With DFT (PBEsol), we obtain for Cd substituting for In in InLiO (P4/mmm) (under -1.5% of biaxial strain in the (001) plane (on the ordered crystal's own axes), 1 in 8) a substitution energy of 0.5 eV.
With DFT (PBE), we obtain for As_{S} in MgPbSSe (R3m) (1 out of 7) a substitution energy of 1.9 eV.
With revPBE, we obtain for O_{N} in CuAu-ordered GaAlN₂ (1 out of 16) (remark: doubtful: it includes the strain energy of another functional's geometry) a substitution energy of -0.5 eV.
Calculations on Al substituting for Cd in CdZnS2 (P-4m2) (1 in 8) with PET-OMAD-S (machine-learned potential) yield a substitution energy of -0.5 eV.
Calculations on Mg_{Cd} (12-fold site) in KCd₁₃ (Fm-3c) (1 out of 26) with RPBE (remark: doubtful: it includes the strain energy of another functional's geometry) yield a substitution energy of -0.3 eV.
Calculations on Ta substituting for Hf in HfOs2 (P63/mmc) (1 in 12) with DFT (PBE) yield a substitution energy of 0.9 eV.
With DFT-LDA, we obtain for S_{C} (next to 3 Nb and 2 Ta) in TaNbC₂ (P-6m2) (1 out of 16) (remark: doubtful) a substitution energy of 0.8 eV.
With PBE+D3(BJ), we obtain for Sb_{Sn} (next to 6 Se) in TiSn₃S₄Se₄ (P3m1) (1 out of 9) a substitution energy of 0.7 eV.
With DFT-LDA, we obtain for Cd_{In} in InGaPSb (P3m1) (1 out of 9) a substitution energy of 0.1 eV.
With DFT (PBE), we obtain for Sc substituting for Ta (8-fold site) in hexagonal Ta5Si3 (P63/mcm) (1 in 20) (remark: doubtful: it includes the strain energy of another functional's geometry) a substitution energy of 0.2 eV.
With DFT (PBE), we obtain for As_{Si} in MnP-type iridium monosilicide (1 out of 16) a substitution energy of 0.9 eV.
Calculations on Mg_{Au} (next to 4 Bi and 8 Pd) in Pd₆Au₃In₂Bi (Fmmm) (1 out of 6) with DFT (PBEsol) yield a substitution energy of -1.0 eV.
Calculations on O substituting for N (next to 1 Al and 3 In) in InAl2N3 (P63mc) (1 in 18) with MACE-MPA-0 (machine-learned potential) yield a substitution energy of -2.8 eV.
Calculations on Bi substituting for Se in Pb3SnSeTe3 (P4/mmm) (1 in 4) with r2SCAN meta-GGA yield a substitution energy of 1.8 eV.
Calculations on Hg_{In} in InGa₂AlO₆ (R3) (1 out of 4) with RPBE (remark: doubtful: it includes the strain energy of another functional's geometry) yield a substitution energy of 4.0 eV.
Calculations on Si_{As} in K₂As₂SnS₆ (P-3) (1 out of 6) with PW91 (remark: doubtful: it includes the strain energy of another functional's geometry) yield a substitution energy of 0.1 eV.
With r2SCAN meta-GGA, we obtain for As substituting for Si (site 1 of 3) in Ge7Si3 (Cm) (1 in 9) (remark: doubtful: it includes the strain energy of another functional's geometry) a substitution energy of 0.7 eV.
With DFT (PBE), we obtain for Zr_{V} in trisodium vanadate (Na₃VO₄) (I-42m) (1 out of 4) a substitution energy of 1.8 eV.
Calculations on Zn substituting for Ag in Ag (Fm-3m) (1 in 27) with r2SCAN meta-GGA (remark: doubtful) yield a substitution energy of 0.1 eV.
Calculations on F_{O} (next to 1 Ir and 2 Nb) in Ir₂NbVO₈ (Pmmm) (1 out of 16) with r2SCAN meta-GGA (remark: doubtful: it includes the strain energy of another functional's geometry) yield a substitution energy of 0.2 eV.
With PET-MAD-S 1.6+D3(BJ) (machine-learned potential), we obtain for a vanadium atom occupying a W lattice site in WMoS₄ (P-6m2) (1 out of 4) a substitution energy of -0.4 eV.
Calculations on Se_{P} (site 1 of 4) in Cu₄SnP₁₀ (R3m) (1 out of 20) with PBE+D3 (remark: doubtful: it includes the strain energy of another functional's geometry) yield a substitution energy of 0.8 eV.
Calculations on Zn_{Cu} in LaCu₂Si₂ (I4/mmm) (1 out of 10) with DFT (PBE) yield a substitution energy of 0.2 eV.
Calculations on Hf_{Ta} in TaMo₄ (I4/m) (1 out of 5) with DFT-LDA (remark: doubtful) yield a substitution energy of 0.1 eV.
With r2SCAN meta-GGA, we obtain for N_{B} in Sc₃BIn (R-3m) (1 out of 7) (remark: doubtful: it includes the strain energy of another functional's geometry) a substitution energy of -4.2 eV.
With MACE-MPA-0 (machine-learned potential), we obtain for Sn_{Hf} in hafnium monocarbide (HfC) (P6₃/mmc) (1 out of 16) a substitution energy of 4.1 eV.
Calculations on Al_{Ge} in A15 niobium-germanium (Pm-3n) (1 out of 8) with DFT (PBE) yield a substitution energy of 0.4 eV.
With DFT (PBE), we obtain for S substituting for N in wurtzite AlN (P63mc) (1 in 24) (remark: doubtful) a substitution energy of 4.3 eV.
Calculations on N_{S} (next to 3 Cr) in WCrS₂Se₂ (P3m1) (1 out of 8) with DFT-LDA (remark: doubtful: it includes the strain energy of another functional's geometry) yield a substitution energy of 1.1 eV.
With DFT-LDA, we obtain for Cu_{Zn} in HgZnS₂ (R3m) (1 out of 7) (remark: doubtful: it includes the strain energy of another functional's geometry) a substitution energy of 1.5 eV.
With DFT (PBE), we obtain for Mo_{Ti} in ZrTiN₂ (R-3m) (1 out of 7) a substitution energy of 2.8 eV.
With r2SCAN meta-GGA, we obtain for In_{Si} (next to 3 Mo, 5 Si and 2 W) in W₂MoSi₆ (Fmmm) (1 out of 18) a substitution energy of 2.3 eV.